First-principles data

r2SCAN gives Li2MgIn2 (R-3m) a formation energy of -0.3 eV per atom.
r2SCAN predicts that SnPbLi2S4 (I-42m, tetragonal) has an electronic permittivity of 6.76, a lowest optical vibration at Γ of -16 cm⁻¹ and a highest vibration at Γ, with the longitudinal shift of 417 cm⁻¹.
r2SCAN predicts that OsScB2 (Pnma, orthorhombic) has a volume of 11 Å³ per atom.
r²SCAN+rVV10 gives rutile TaO2 (P42/mnm) a ratio of the second-greatest to the greatest of the three principal plasma energies of 0.40.
r2SCAN gives Sm2ScV3O12 (I41/amd) a formation energy of -3.2 eV per atom.
r²SCAN+rVV10 predicts that HgAu2K3 (Cmcm, orthorhombic) has a width of the hyperbolic range of photon energy of 0.65 eV, a chroma C* of 12, a lightness L* of 57, a redness a* of 5, a yellowness b* of -11 and a least plasma energy over polarisations of 2.20 eV.
r2SCAN predicts that Al5ZnTi2 (I4/mmm, tetragonal) has a density of 4.03 g/cm³, an energy above competing phases of 11 meV/atom, a cohesive energy of 4.02 eV/atom and a states at Fermi level of 0.35 per eV per atom.
r2SCAN predicts that ZnBe2Ni (Fm-3m, cubic) has a resistivity at 300 K of a square wire 8 nm wide in r2SCAN of 13.3 μΩ cm.